First-principles data

Ge5C [P-6m2]
functional: r2SCAN meta-GGA
D_calc: 5.430 g/cm^3
average nearest-neighbor distance: 2.227 Å
lattice constant a: 3.759 Å
length of lattice vector c: 18.75 Å
average first-shell bond length around the Ge site: 2.342 Å

SrBa2B2O6 [C2/m]
functional: DFT (PBEsol)
CBM effective mass: 0.61 m₀